DFT results

According to r²SCAN, the (010) surface of Ti₂WCo₃Ge₃ (titanium tungsten cobalt germanide) in Amm2 (10.5 Å film) has a net moment of 0.3 μB/atom.
According to LDA+U, Np2SO in P4/mmm has a net moment of 2.2 μB/atom.